amorphous HfO₂ with one added Ru atom, charge +4, Fermi level at the gap centre, ⟨lowest-energy site⟩ averaged over the simulation cells by HSE06 on r2SCAN geometries (remark: not checked against measurements; a learned potential made the glass) → dissolution energy with respect to a free Ru atom -1.78 eV
hydrogen-terminated Ge(110) surface, reaction SiH4(g) + H* → SiH3* + H2(g) (exchange with a surface group; the molecule's Si atom gives one of its own H atoms to the leaving group, and takes the surface's) at a surface Ge atom, 1.36 nm² surface cell by transition-state theory on r2SCAN+rVV10 (remark: not checked against measurements; a lower path may exist) → log10 of the gas-surface reaction rate in s⁻¹ per free site at a reactant gas pressure of 1 Torr and 300 °C -13.7, log10 of the gas-surface reaction rate in s⁻¹ per free site at a reactant gas pressure of 1 Torr and 400 °C -10.8, log10 of the gas-surface reaction rate in s⁻¹ per free site at a reactant gas pressure of 1 Torr and 500 °C -8.6
non-crystalline InGaZnO₄ formed by cooling at 270 kelvin per picosecond, O atom (neighbours Ga at 1.82 Å (which has 4 O), In at 2.14 Å (5 O), In at 2.20 Å (6 O)), melt-quench model no. 4, without defects, 1 eV smearing, energy calibration from the experimental ZnO peak position by LAK with a full core hole on r2SCAN geometries (remark: not checked against measurements; a learned potential made the glass) → O K-edge absorption cross section at the 1st of 4 peaks 0.83 Mb, O K-edge absorption cross section at the 2nd of 4 peaks 0.69 Mb, σ_peak (O K-edge XAS, peak 3 of 4) 0.82 Mb, cross section at the 4th of 4 maxima in the O K-edge XANES 0.40 Mb
N dangling bond (backed by three Ga) with added H near the interface of Al2SiO5 on GaN(0001), 1.3 Å from the Al₂SiO₅/N-face GaN(0001̄) interface (interface 2), on the GaN side by HISS (remark: one site in one model; shallow levels aren't counted; a lower structure may be missing) → defect charge q stable over the whole GaN bandgap 0.00 e
tetragonal (P42/nmc) HfO2 with Y on 12.5% of the cation sites and compensating vacancies on 3.12% of the O sites, with the dopants clustered on neighbouring sites, no applied stress or strain, modeled with a Hf₂₈Y₄O₆₂ cell by hybrid DFT (HSE06) (remark: the same calculation in r2SCAN+rVV10 missed its lab check; the tetragonal cell is distorted, and is tetragonal only on average; the cell is held, and may deform if free; linear only in small fields; functionals disagree widely) → mean static dielectric constant at fixed strain 29.8, minimum principal static dielectric constant (clamped, constant strain) 19.8, middle principal static relative permittivity at fixed strain 30.8, largest principal static εr at constant strain 38.8
Hf(OMe)4 adsorbed on Si(100)-(2×1), with one Cl on each dimer atom, coverage 0.85 per nm², intact by rev-vdW-DF2//r2SCAN+rVV10 (remark: not checked against measurements; counts from the monomer, though the vapour can be largely dimers; at best metastable, as a reacted form is lower in r2SCAN+rVV10) → adsorbate binding energy Eb (more negative = stronger binding) -0.40 eV
SiF₄ on θ-TaN(0001) with a full NH layer in place of the next N layer, molecular adsorbate, areal density 1.12 nm⁻² by vdW-DF2 (remark: not checked against measurements; an idealized termination) → adsorbate binding energy Eb (more negative = stronger binding) -0.23 eV
TiO₂ (bulk) (P42/mnm), etch reaction TiO2(s) + 4 CF3COOH(g) → Ti(CF3COO)4(g) + 2 H2O(g) by RPBE//r2SCAN+rVV10 (remark: only r2SCAN+rVV10 has a lab check's verdict) → overall reaction energy per removed atom 0.65 eV
gaseous CoCp(CO)(OH2) by ωB97M-V//PBE0-D3(BJ) (remark: a ground state's spin is unsure) → energy of the BS singlet above the triplet 37.1 kJ/mol
H at an interstitial site near the interface between (11̄00)-oriented 4H-SiC and its SiO₂ overlayer, 0.9 Å inside a-SiO₂ from interface 1, O coordination number 1 (q = +1) and 1 (q = -1) by TASK (remark: one site in one model; the H stays a proton, with its electrons on the stack's own atoms; the same calculation in HSE06 missed its lab check) → defect effective U parameter centered on charge state 0 0.31 eV
CF₄ on Ru(0001) by r2SCAN+rVV10//rev-vdW-DF2 (remark: the same calculation in rev-vdW-DF2 missed its lab check on binding energies) → ΔG of adsorption at 200 °C and a pressure of 10 Pa, harmonic adsorbate model 0.82 eV, ΔG of adsorption at 300 °C and a pressure of 10 Pa, harmonic adsorbate model 1.02 eV, ΔG of adsorption at 400 °C and a pressure of 10 Pa, harmonic adsorbate model 1.22 eV
amorphous Al₂O₃ with one added Be atom, charge state q = 0, lowest-energy site per supercell, averaged over supercells by DFT (r2SCAN) (remark: not checked against measurements; a learned potential made the glass) → dissolution energy relative to bulk Be 0.74 eV, dissolution energy with respect to a free Be atom -3.06 eV
reaction GeCl₂(g) → GeCl(g) + Cl(g) by PBE0-D3(BJ)//ωB97X-D3(BJ) (remark: not checked against measurements) → bond dissociation energy at 0 K 4.07 eV
single Ge-for-Al substitution 2.1 Å under the mixed Al–Ni termination of NiAl(110) by r2SCAN+rVV10 on rescaled rev-vdW-DF2 geometries (remark: the same calculation in rev-vdW-DF2 missed its lab check on pure metals) → reaction energy ΔE for host + Ge(s) → Ge-substituted host + Al(s) 0.96 eV, energy change on moving the impurity to this site from an equivalent site 4.2 Å below the surface -0.14 eV
amorphous Ga-Zn oxide (Ga:Zn = 1:1), Zn atom (bonded to 4 O; 2.45 Å from the defect) at interstitial H (charge +1; as a hydroxyl; nearest metals Zn at 2.4 Å, Zn at 2.4 Å, Zn at 2.5 Å, Ga at 2.6 Å and Ga at 2.7 Å) by DFT (r2SCAN) (remark: such values missed their lab check; a learned potential made the glass; includes a lasting rearrangement of the glass) → ⁶⁷Zn quadrupole coupling constant (C_Q) 15.1 MHz, EFG asymmetry parameter η 0.76
gaseous Rh(NH2)(chd)⁻, doublet, anion of: amido(1,3-cyclohexadiene)rhodium by ωB97X-D3(BJ) → d(Rh–N) 2.011 Å, length of the shortest bond between central Rh and ligand C 2.117 Å, longest Rh–C distance from the central atom to a ligand 2.233 Å, N-Rh-chd angle 155 degrees
a 4-atom Cu cluster on monolayer 1T-HfS2, unreacted with the surface by HSE06+D3(BJ)//r2SCAN+rVV10 (remark: the same calculation in r2SCAN+rVV10 missed its lab check; the program warned about an electronic state; the flat form isn't level) → energy of the heaped or upright form less the flat-lying form -0.54 eV
a-InGaZnO (In:Ga:Zn = 1:3:2), O atom (bonded to 1 Ga and 2 Zn; 3.33 Å from the defect) at an O vacancy (charge 0; the missing O was bonded to 3 Ga; nearest metals Ga at 1.4 Å, Ga at 1.6 Å, Ga at 3.3 Å, Zn at 3.3 Å and Zn at 3.3 Å) by DFT (r2SCAN) (remark: not checked against measurements; a learned potential made the glass; with the core hole its sign may differ) → O 1s binding energy shift without final-state effects, relative to the O average in the defect-free film -0.12 eV, initial-state O 1s core-level shift (CLS) from the same atom's binding energy in the pristine structure -0.13 eV
amorphous In-Ga-Zn oxide (In:Ga:Zn = 1:1:4), In atom (bonded to 5 O; 3.62 Å from the defect) at interstitial H (charge -1; as a hydroxyl; nearest metals Zn at 2.3 Å, In at 2.6 Å, Ga at 2.7 Å, In at 2.8 Å and Ga at 2.8 Å) by HSE06 on r2SCAN geometries (remark: such values missed their lab check, which had only other elements; a learned potential made the glass; it may ionize in a larger cell; metals trap two of the electrons, and in HSE06 such forms are almost never as stable as charge +1) → nuclear quadrupole interaction constant C_Q(¹¹⁵In) 243 MHz
elementary step SiBrN(CH₃)₂(ad) → N(CH₃)₂(ad) + SiBr(ad) on TiSi(210) terminated by Si atoms (axis order b < c < a) by rev-vdW-DF2 (remark: not checked against measurements) → energy of reaction with all species adsorbed separately 0.54 eV
second transition state in the aqueous cleavage of the Si-Si bond of SiH3-SiH3 (a cluster model of silicon) by OH⁻ with N(CH3)4⁺, 3 further explicit waters, etchant at 1 mol/L, its parts already together, associative path; at this point: Si-Si breaks by ωB97M-V/SMD//B3LYP-D4 → Si–Si(leaving group) Wiberg bond index 0.61, charge of the central Si in Knizia's intrinsic atomic orbital scheme 0.77 e, intrinsic atomic orbital (IAO) charge of the departing silicon -0.02 e
Al₃Sc (Pm3̄m), Ta substituting for Al at the (111) antiphase boundary, R = 1/2[11̄0] by PBEsol on rescaled r2SCAN geometries (VASP) (remark: not checked against measurements) → segregation energy at the site closest to the fault plane (negative = bound) -0.174 eV, minimum segregation energy among sites near the fault, negative if attractive -1.291 eV
reaction Ru(chd)(CO)3* → Ru(cyclo[CH2CHCHCHCHCH])(CO)3* + H* on Al-terminated RuAl(100), chd: 1,3-cyclohexadiene by harmonic transition-state theory on rev-vdW-DF2 (remark: this method missed its lab check on barriers; an adsorbed state has a lower form, perhaps behind a barrier; the barrier may be too low, as DFT didn't follow the whole path) → log10 of the forward rate constant in s⁻¹ at 200 °C 8.2, log10 of the forward rate constant in s⁻¹ at 300 °C 9.3, log10 of the forward rate constant in s⁻¹ at 400 °C 10.1
fcc Cu(111) / 1 atomic plane of bcc Mo(110) / fcc Cu(111) junction, bottom-up layer order, 10:8:10 surface meshes in the common cell, largest strain 1.1%, in-plane misorientation of close-packed rows 6° between layers 1 and 2 and 6° between layers 2 and 3, crystal axes of the two leads aligned by DFT (r2SCAN) (remark: an idealized interface) → electrons lost per unit area by the lower Cu (Bader analysis, negative if gained) -2.1 e/nm², Q_Bader/A of the Mo 4.3 e/nm², Q_Bader/A of the upper Cu -2.1 e/nm²
gas-phase dissociation AlCl(NHtBu)⁺ (rearranged) → Al(NHtBu) + Cl⁺ by ωB97M-V//ωB97X-D3(BJ) (remark: not checked against measurements) → dissociation energy D_0 9.78 eV
otherwise hydrogen-covered silicon (110) surface, reaction GeH3* + H* → GeH2* + H2(g) (elimination from an adsorbed fragment; the group's H leaves with the other site's H) at two bonded surface atoms (Ge-GeH3 and Ge-H), 1.25 nm² surface cell by r2SCAN+rVV10 (remark: not checked against measurements; may be too high, as the path was followed without spin) → activation energy 1.99 eV
gas-phase reaction Ru(EtCp)(dmpd) + NH3 → Ru(EtCp)(NH2) + Hdmpd, dmpd: 2,4-dimethylpentadienyl by r2SCAN-D4//PBE0-D3(BJ) (remark: not checked against measurements) → ΔH_rxn at 298 K 211.1 kJ/mol
AlN (P6₃mc), wurtzite phase, under uniaxial tensile stress in the [21̄1̄0] direction by HSE06 on r2SCAN geometries (remark: the same calculation in r2SCAN missed its lab check) → ideal strength in tension, estimated at the strain where the r2SCAN stress peaks 36.3 GPa
orthorhombic antipolar ZrO₂ (space group No. 61, Pbca) containing calcium on 6.25% of its cation sites and charge-balancing oxygen vacancies on 3.12% of its O sites, no applied stress, one SQS realization with cell contents Zr₃₀Ca₂O₆₂ by DFT-LDA (remark: not checked against measurements) → computed band-gap energy (counting any defect levels) 3.53 eV
Ca- and W-codoped o-Hf₀.₅Zr₀.₅O₂ (Pca2₁), Ca at 6.25% and W at 6.25% of the cation sublattice, zero stress, single Hf₁₄Zr₁₄Ca₂W₂O₆₄ SQS, lowest-energy unconstrained switching path found, 32 f.u. reversed by r2SCAN+rVV10 (remark: not checked against measurements) → energy barrier to polarisation reversal, ΔEb 24.4 meV per formula unit
Al6Re (Cmcm), Re on Al's site, site of multiplicity 8 and symmetry 2.. by r2SCAN + dilute-defect thermodynamics with r2SCAN vibrations (remark: not checked against measurements) → log10 ceq (per lattice site) at 400 °C, stoichiometric composition -16.4, log10 of the equilibrium defect concentration per lattice site at 400 °C with 0.2 at.% excess Al -24.6, log10 of the equilibrium defect concentration per lattice site at 400 °C with 0.2 at.% excess Re -6.8
Mo on Hf's site in a stack of monoclinic HfO2(010) between Mo(110) electrodes with 5.6 more O per nm², 3.2 angstrom from the electrode's outer atomic plane at interface no. 1, inside monoclinic HfO₂, bonding partners 7 O, 9.4×10¹³ per square centimetre by LAK (remark: one site in one model; not checked against measurements) → formation energy at the electrode's Fermi level (against bcc Mo and hcp Hf) 5.13 eV